[HSE] Ba3Lu2O6 in Cmce: formation energy = -3.1 eV per atom
[r²SCAN] Ni4InSb in Cmcm: density = 9.30 g/cm³, energy above competing phases = 27 meV/atom, cohesive energy = 4.07 eV/atom, states at Fermi level = 0.55 per eV per atom